We ran DD-PBE0 on HSE06 geometries on the Co_Ti defect in tetragonal strontium titanium trioxide (charge -1, spin 2, about C1 symmetry, nucleus: Ti with 6 O at 1.87 to 2.06 Å, 3.88 Å from the atom with the most spin) (remark: hardly checked against measurements for such a metal; the ground state is unsure; some of the distortion may be the host's own) and found that its ⁴⁷Ti isotropic hyperfine coupling constant is -1.62 MHz and its ⁴⁷Ti anisotropic hyperfine coupling b (A∥ = a + 2b) is -0.27 MHz.
We ran DFT-HSE06 on the Os_Ti defect in rutile titanium(IV) oxide (space group P42/mnm) (charge +2, spin 1, about C2h symmetry, nucleus: Ti with 6 O at 1.92 to 2.01 Å, 3.6 Å from the atom with the most spin, mean of 2 alike) (remark: hardly checked against measurements for such a metal) and found that its ⁴⁷Ti isotropic hyperfine coupling constant is -1.10 MHz and its ⁴⁷Ti anisotropic hyperfine coupling b (A∥ = a + 2b) is -0.21 MHz.